DFT results

Within RPBE, the intermetallic ScMg2Ni (001) surface (I4/mmm) is found to have an adsorption energy of H by RPBE of -0.35 eV.
The (10-110) surface of Fe3CoGa (R-3m) (slab: large) was studied in RPBE, where its adsorption energy of H by RPBE equals -0.63 eV, its adsorption energy of CH3 by RPBE equals 0.56 eV and its adsorption energy of H less that of CH3 by RPBE equals -1.19 eV.
The (001) surface of CoTeO3 (Pnma) was studied in RPBE, where its adsorption energy of H by RPBE equals 0.54 eV, its adsorption energy of OOH by RPBE equals 3.893 eV and its adsorption energy of H less that of OOH by RPBE equals -3.35 eV.
Within RPBE, intermetallic Nb2W5 (R-3m) is found to have an adsorption energy of H by RPBE of -0.84 eV, an adsorption energy of OH by RPBE of -1.34 eV and an adsorption energy of H less that of OH by RPBE of 0.50 eV.
Within RPBE, the intermetallic Nb2Ni3Ga (0001) surface (P63/mmc) is found to have an adsorption energy of H by RPBE of -0.458 eV, an adsorption energy of CO by RPBE of -1.60 eV and an adsorption energy of H less that of CO by RPBE of 1.14 eV.
Within RPBE, the orthorhombic lutetium molybdate (100) surface is found to have an adsorption energy of H by RPBE of 0.94 eV.
Within RPBE, the (11-20) surface of Zn4SeS3 (R3m) is found to have an adsorption energy of H by RPBE of 1.78 eV.
Within RPBE, intermetallic LaMg6Ga2 (P4/mmm) is found to have an adsorption energy of H by RPBE of -0.01 eV.
the intermetallic LaYMg6 (01-18) surface (R-3m) was studied in RPBE, where its adsorption energy of H by RPBE equals -0.47 eV.
the Ru4Ba7O15Br2 (0001) surface (R-3m) was studied in RPBE, where its adsorption energy of H by RPBE equals -0.41 eV, its adsorption energy of CH3 by RPBE equals 2.28 eV and its adsorption energy of H less that of CH3 by RPBE equals -2.69 eV.
Within RPBE, a (20-1)-oriented surface of neodymium copper germanide Nd3CuGe3 (C2/m) is found to have an adsorption energy of H by RPBE of -0.21 eV, an adsorption energy of CH3 by RPBE of 0.60 eV and an adsorption energy of H less that of CH3 by RPBE of -0.81 eV.
the palladium germanide Pd13Ge2 (P-1) was studied in RPBE, where its adsorption energy of H by RPBE equals -0.50 eV.
Within RPBE, the (10-10) surface of Pr2Ni12Ge7 (P-6) is found to have an adsorption energy of H by RPBE of -0.50 eV, an adsorption energy of CH3 by RPBE of 0.65 eV and an adsorption energy of H less that of CH3 by RPBE of -1.15 eV.
Within RPBE, the (010) surface of Cu2ZnSiTeS3 (Cm) is found to have an adsorption energy of H by RPBE of 0.75 eV.
Within RPBE, the intermetallic Mn11Pb8 (100) surface (Pnma) is found to have an adsorption energy of H by RPBE of -0.55 eV.
Within RPBE, the (001) surface of ZrHg2 (I4/mmm) is found to have an adsorption energy of H by RPBE of 0.35 eV.
A (001)-oriented surface of strontium titanium bismuth oxide SrTi2Bi2O (P4/mmm) was studied in RPBE, where its adsorption energy of H by RPBE equals -0.24 eV.
Within RPBE, the InZnGeAs3 (110) surface (I-42d) (slab: large) is found to have an adsorption energy of H by RPBE of -0.02 eV, an adsorption energy of N by RPBE of 1.68 eV and an adsorption energy of H less that of N by RPBE of -1.70 eV.
Within RPBE, a (131)-oriented surface of scandium oxide Sc5O6 (C2/m) is found to have an adsorption energy of H by RPBE of -0.65 eV.
Within RPBE, intermetallic ZrNi2Zn3 (P6/mmm) is found to have an adsorption energy of H by RPBE of -0.52 eV, an adsorption energy of CO by RPBE of -1.731 eV and an adsorption energy of H less that of CO by RPBE of 1.21 eV.
Within RPBE, the intermetallic TmNb2Fe9 (0001) surface (R-3m) is found to have an adsorption energy of H by RPBE of -0.709 eV.
A (112)-oriented surface of barium gold silicide BaAu3Si (I4mm) was studied in RPBE, where its adsorption energy of H by RPBE equals -0.46 eV, its adsorption energy of OH by RPBE equals -0.91 eV and its adsorption energy of H less that of OH by RPBE equals 0.46 eV.
Within RPBE, the γ-magnesium silver antimonide (110) surface (slab: large) is found to have an adsorption energy of H by RPBE of 0.21 eV.
Within RPBE, the intermetallic Cu7Be (111) surface (Fm-3m) is found to have an adsorption energy of H by RPBE of -0.214 eV, an adsorption energy of CO by RPBE of -0.68 eV and an adsorption energy of H less that of CO by RPBE of 0.47 eV.
the Mo4GaSe4S4 (100) surface (F-43m) was studied in RPBE, where its adsorption energy of H by RPBE equals 0.53 eV.
Within RPBE, the chalcopyrite InAuTe2 (101) surface (remark: relaxed again to a volume 9% larger than its try's) is found to have an adsorption energy of H by RPBE of 0.73 eV.
Within RPBE, the intermetallic ErZn12 (101) surface (I4/mmm) (remark: relaxed again to a volume 9% larger than its try's) is found to have an adsorption energy of H by RPBE of 0.08 eV.
Within RPBE, the Fe5SiB2 (102) surface (I4/mcm) (slab: large) is found to have an adsorption energy of H by RPBE of -0.558 eV.
Within RPBE, a (10-1)-oriented surface of titanium tantalum carbide TiTa2C2 (C2/c) is found to have an adsorption energy of H by RPBE of -0.884 eV.
The (20-1) surface of Zr2NiGa3 (Cm) was studied in RPBE, where its adsorption energy of H by RPBE equals -0.34 eV, its adsorption energy of N by RPBE equals -1.35 eV and its adsorption energy of H less that of N by RPBE equals 1.02 eV.
Within RPBE, the (10-14) surface of Zr2NiP2 (P63/mmc) is found to have an adsorption energy of H by RPBE of -0.95 eV.
Within RPBE, intermetallic WBe12 (I4/mmm) (remark: −0.62 eV and −0.79 eV on other faces) is found to have an adsorption energy of H by RPBE of -0.97 eV.